When a free-standing (001) slab of polar orthorhombic (Pca21) Hf0.5Zr0.5O2 with 6 cation layers (c is the polar axis, cation planes alternate between Hf and Zr, per 1×2 cell of 53 Å²: 3 × F⁻ addition on the positive surface, 3 × O-to-F exchange on the negative surface) is calculated with LDA on r²SCAN+rVV10 geometries (remark: not checked against measurements; includes the effect of the field from its faces' net charge; it may have no barrier to the lower form; rough, as the bare film leaves this phase; only metastable), the reaction energy per pair of surface charges added to the bare film, consuming HF and releasing H2O (negative = favorable) is -2.870 eV.
We ran r²SCAN on r²SCAN+rVV10 geometries on a free-standing (001) slab of polar orthorhombic (Pca21) HfO2 with 6 cation layers (polar along c, 1×2 lateral cell, O²⁻ excess on the positive face and equal deficit on the negative face, each 1 per 52 Å²) (remark: not checked against measurements; rough, as the bare film leaves this phase) and found that its reaction energy ΔEr for placing charges on the bare slab's two surfaces (per pair, exothermic if negative) is 3.172 eV.
When a freestanding ZrO2 membrane with (100) faces and 8 cation layers, derived from the tetragonal P42/nmc polymorph ((a, b, c) = (3.6, 3.6, 5.2) Å for indexing, 2:1 F-for-O exchange on both faces, 3 O replaced per face per 37 Å² cell) is calculated with r²SCAN+rVV10 (remark: not checked against measurements; it may have no barrier to the lower form; rough, as the bare film leaves this phase; only metastable), the substitution energy per O replaced with 2 F, relative to the clean slab, with HF as reactant and H2O as by-product (negative if exothermic) is -1.851 eV.